Simulation summary

We ran rev-vdW-DF2 on atomic I adsorbed on Si-terminated C54-TiSi2(111) precovered with 6.6 I per nm² (supercell area of 1.36 nm²) (remark: the surface itself rearranges) and found that its adsorbate net charge from Bader charge analysis is -0.34 e, its ΔΦ<sub>ads</sub> is -0.02 eV and its ω<sub>max</sub> of the adsorbate (harmonic) is 134 cm^-1.

We ran r²SCAN on a H<sub>i</sub>-Li<sub>Al</sub> pair in w-aluminium nitride (in the q = -1 charge state) (remark: such values missed their lab check, which had only other elements) and found that its initial-state Al 2p core-level shift (CLS) in binding energy vs. pristine bulk, mean over 3 atoms 3.0 Å from the defect centre is -0.28 eV, its initial-state Al 2p core-level shift (CLS) in binding energy vs. pristine bulk, mean over 5 atoms 3.1 Å from the defect centre is -0.76 eV and its initial-state Al 2p core-level shift (CLS) in binding energy vs. pristine bulk, mean over 3 atoms 3.2 Å from the defect centre is -0.70 eV.

When the band of the antisymmetric N-H stretch of NH2 bonded to Hf (the higher in wavenumber of 2 such; one mode per cell) at the reacting site after the step N-HfCl2(NH2)* + NH3 → N-HfCl(NH2)2* + HCl (earlier: HfCl4 binds at N-H and loses Cl as HCl, then NH3 replaces the grafted group's Cl with NH2, releasing HCl) on β-Si<sub>3</sub>N<sub>4</sub>(0001) (NH<sub>2</sub>: 6.0 nm⁻², NH: 6.0 nm⁻²) (1.5 nm² surface cell) is calculated with rev-vdW-DF2 (remark: such values missed their lab check in r2SCAN+rVV10; the product may have lower forms), the harmonic frequency is 3476 cm^-1.

We ran r²SCAN+rVV10//rev-vdW-DF2 on Ru(dmpd)2 adsorbed on Ru(0001) precovered with 0.6 dmpd per nm² (1.59 nm² cell, dmpd: 2,4-dimethylpentadienyl) (remark: the same calculation in rev-vdW-DF2 missed its lab check on clean surfaces) and found that its adsorption energy (negative values indicate binding) is -1.71 eV and its E<sub>ads</sub> − E<sub>ads</sub>(clean surface), positive if weaker is 0.25 eV.

When the reaction Cu(dmap)2* → Cu(dmap)* + dmap* on Al/Cu-terminated θ-CuAl2(101) (dmap: 1-dimethylamino-2-propoxide) is calculated with rev-vdW-DF2 (remark: this method puts whole depositions too far uphill; a bond is so stretched that an adsorbate may be little more than its pieces), the Δ<sub>r</sub>E for separately adsorbed species is -1.47 eV.

When an ordered monolayer of C6H6O (R-OH → RO* + ½ H2, R = phenyl) on clean W(110) (packing density 4.72 molecules/nm², 2 per supercell) is calculated with BEEF-vdW on rev-vdW-DF2 geometries (remark: not checked against measurements; a ring has leant over, and binds through its carbons), the reaction energy per molecule relative to the uncoated surface and gas-phase molecules (negative = favorable) is -1.38 eV.

We ran HISS on the molecular N<sub>2</sub> interstitial defect in amorphous GaZnO (Ga/Zn = 1/5) (averaged over sites lining the voids) (remark: a learned potential made the glass; not checked against measurements; a lower hop is often missed; one hop doesn't show how mobile it is) and found that its minimum activation energy for a single N<sub>2</sub> diffusion jump in the 0 charge state is 1.62 eV.

When the Be<sub>Zn</sub> defect in zinc blende ZnS is calculated with HSE, the distance between Be and its nearest neighbor S in the 0 charge state is 2.16 Å and the off-center distance of the Be dopant, charge state 0 is 0.01 Å.

When a single B adatom on uncoated NiAl(110) is calculated with rev-vdW-DF2 (remark: not checked against measurements), the E<sub>ad</sub>, free-atom reference (negative for exothermic adsorption) is -5.386 eV.

When an O atom (bonded to 3 In and 1 Ga at 1.88 to 2.23 Å) in amorphous InGaZnO_x (In/Ga/Zn molar ratio 2/1/1) (melt-quench model no. 8, without defects) is calculated with LAK on r²SCAN geometries (remark: such values missed their lab check; a learned potential made the glass), the ¹⁷O QCC (C_Q) is 1.46 MHz.

We ran optB88-vdW//rev-vdW-DF2 on the reaction HfSi(s) + SiH4(g) → HfSi2(s) + 2 H2(g) (remark: not checked against measurements) and found that its ΔE<sub>el</sub> for the reaction is -0.16 eV, its Δ<sub>r</sub>G at 200 °C, p<sub>i</sub> = 1 bar for every gas is -0.69 eV, its Δ<sub>r</sub>G at 300 °C, p<sub>i</sub> = 1 bar for every gas is -0.79 eV and its Δ<sub>r</sub>G at 400 °C, p<sub>i</sub> = 1 bar for every gas is -0.89 eV.

When a P atom (bonded to 3 H, and to Hf of the surface) of intact adsorbed PH3 on fluorinated monoclinic HfO2(-111), with 18.3 F per nm² (coverage 0.76 per nm²) is calculated with HSE06 ΔSCF on r²SCAN+rVV10 geometries (remark: not checked against measurements; the surface is metastable, as it has a lower form; a bond of the surface opens), the P 2p3/2 BE shift from P with 3 bonded H neighbors in PH<sub>3</sub> vapor is 0.51 eV.

When the prereaction complex for gas-phase formation of TaCl<sub>3</sub>F<sub>2</sub> and HF from TaCl<sub>2</sub>F<sub>3</sub> and HCl by protonolysis (spin multiplicity 1) is calculated with ωB97X-D3(BJ), the r_Ta–F (bond cleaved in the reaction) is 1.88 Å, the Mayer bond order for the tantalum–fluorine bond that undergoes cleavage in the reaction is 0.99, the r_H–Cl (bond cleaved in the reaction) is 1.29 Å, the Mayer bond order for the hydrogen–chlorine bond that undergoes cleavage in the reaction is 0.94, the distance between the Ta and Cl atoms that become bonded in the reaction is 2.81 Å and the MBO of the Ta–Cl bond that forms in the reaction is 0.29.

We ran r²SCAN + one-dimensional multiphonon theory with HSE06 coupling on the Sb<sub>Hf</sub> defect in ordered Hf<sub>0.5</sub>Zr<sub>0.5</sub>O<sub>2</sub> [No. 7] (spin magnetic moments of 0 and 1 μB in charge states +1 and 0, respectively) (remark: one charge is never the lowest (negative U); the host also self-traps holes; such values missed their lab check badly, and real capture can be far faster) and found that its hole capture cross section by direct multiphonon emission at 300 K for the defect in charge state 0 is 5.5e-22 cm².

When an ordered monolayer of the thiol C12H26S (R-SH → RS* + ½ H2, R = dodecyl) on clean Al(111) (packing density 3.63 molecules/nm², 1 per supercell) is calculated with rev-vdW-DF2 (remark: not checked against measurements; a thicker slab binds a little more weakly), the reaction energy per molecule relative to the uncoated surface and gas-phase molecules (negative = favorable) is -2.17 eV and the area-normalized reaction energy with respect to the uncoated substrate and the vapor (negative values favorable) is -7.9 eV/nm².

We ran r²SCAN on HSE06 geometries on the Ru<sub>Ti</sub> defect in tetragonal strontium titanium oxide [No. 140] (charge +1, spin 3/2, about C1 symmetry, nucleus: O with 1 Ru at 1.91 Å, 1 Ti at 2.07 Å and 2 Sr at 2.66 to 2.74 Å, 1.91 Å from the atom with the most spin) (remark: some of the distortion may be the host's own) and found that its electric quadrupole interaction constant eQV_zz/h of O-17 is -4.17 MHz and its integrated spin magnetization in the atom's Voronoi volume is 0.178 electrons.

We ran LAK on r²SCAN geometries on an O atom (bonded to 1 Ga and 3 Zn; 3.86 Å from the defect) at interstitial H (charge -1; as a hydroxyl; nearest metals Zn at 2.5 Å, In at 2.5 Å, Zn at 2.5 Å, Zn at 2.6 Å and In at 2.7 Å) in amorphous In-Ga-Zn oxide (In:Ga:Zn = 2:1:3) (remark: such values missed their lab check; a learned potential made the glass; it may ionize in a larger cell; metals trap two of the electrons, and in HSE06 such forms are almost never as stable as charge +1) and found that its ¹⁷O QCC (C_Q) is 0.97 MHz.

We ran ωB97M-V//ωB97X-D3(BJ) (ωB97X-V for some structures) on an intermediate in the gas-phase exchange of ligands between Co(CH<sub>2</sub>CHCH<sub>2</sub>)(CO)<sub>3</sub> and AlH(CH<sub>3</sub>)<sub>2</sub> to give CoH(CO)<sub>3</sub> and Al(CH<sub>2</sub>CHCH<sub>2</sub>)(CH<sub>3</sub>)<sub>2</sub> (off-path singlet with both the original and the newly formed bonds) (remark: not checked against measurements) and found that its enthalpy at 298 K with respect to the infinitely separated reactants is -52.7 kJ mol⁻¹.

We ran HSE06 on r²SCAN geometries on an In atom (bonded to 5 O; 3.42 Å from the defect) at interstitial H (charge -1; as a hydroxyl; nearest metals Ga at 2.2 Å, In at 2.6 Å, Ga at 2.8 Å, Ga at 2.8 Å and Ga at 3.1 Å) in amorphous indium gallium oxide with an atomic In:Ga ratio of 1:5 (remark: such values missed their lab check, which had only other elements; a learned potential made the glass; metals trap two of the electrons, and in HSE06 such forms are almost never as stable as charge +1; includes a lasting rearrangement of the glass) and found that its ¹¹⁵In C_Q is -317 MHz.

We ran r²SCAN with HSE06 band edges on the F<sub>i</sub> defect in cubic ordered Ga<sub>0.875</sub>Al<sub>0.125</sub>As [No. 216] (ordered alloy, elemental reference states for all atomic chemical potentials) (remark: a lower state may be missing; not checked against measurements) and found that its formation energy with the Fermi level at midgap is -2.79 eV and its favored charge state for the Fermi level at the gap center is -1 e.

When an O atom (bonded to 1 Ga and 3 Zn; 3.87 Å from the defect) at interstitial H (charge +1; as a hydroxyl; nearest metals Ga at 2.4 Å, Zn at 2.7 Å, Ga at 2.8 Å, Zn at 2.8 Å and Ga at 3.4 Å) in amorphous gallium zinc oxide with an atomic Ga:Zn ratio of 1:1 is calculated with LAK on r²SCAN geometries (remark: such values missed their lab check; a learned potential made the glass), the ¹⁷O QCC (C_Q) is -2.66 MHz.

When a lone Hf adatom at a square-microfaceted A step on Co(0001) is calculated with transition-state theory on RPBE (remark: the same calculation in r2SCAN+rVV10 missed its lab check on barriers; the prefactor is assumed, and may be tenfold off), the exchange rate per path for step descent at 25 °C is 3.1e+07 s⁻¹, the exchange rate per path for step descent at 100 °C is 2.7e+08 s⁻¹, the exchange rate per path for step descent at 250 °C is 3.2e+09 s⁻¹ and the exchange rate per path for step descent at 400 °C is 1.3e+10 s⁻¹.

When an interstitial N atom in the subsurface layers of the Si/Ti-terminated Ti<sub>5</sub>Si<sub>3</sub>(0001) slab (10.4 N/nm² adlayer (5 per cell), weakest-bound atom placed in its most stable position at most 2.15 Å beneath the surface, all others adsorbed) is calculated with r²SCAN+rVV10 on rescaled rev-vdW-DF2 geometries (remark: the same calculation in rev-vdW-DF2 missed its lab check on pure metals; the slab may have a lower magnetic state; metastable, as a structure with one of the layer's atoms under the surface lies lower; reference state: metastable, as a structure with one of the layer's atoms under the surface lies lower), the energy relative to adsorbed N is -3.37 eV.

We ran PBEsol on rescaled r²SCAN geometries on C hopping between interstitial positions in orthorhombic RhSi (rhodium monosilicide) [No. 62] (remark: not checked against measurements) and found that its classical migration barrier in the [100] direction (no zero-point correction) is 1.14 eV and its ZPE-corrected migration barrier in the [100] direction (ZPE from r2SCAN) is 1.11 eV.